perovskite phase of SrZrO₃, (111) film at 0% biaxial strain, space group Pnma, pseudocubic axes a ≤ b ≤ c / r2SCAN+rVV10 (remark: this method missed its lab check; r2SCAN+rVV10 missed a lab check of how strain shifts anatase's soft mode) / relative weight of the soft mode in the phonon part of the permittivity (E ∥ b): 0.22 / soft-mode fraction of the ionic dielectric constant along c: 0.22